Calculated properties

Task: estimate the r²SCAN+U result for CdV$_{4}$O$_{10}$ in P-1, triclinic.
Answer: calculated bandgap 1.11 eV

Task: estimate the r2SCAN result for Sr2Zn2In in C2/c.
Answer: calculated bandgap 0.00 eV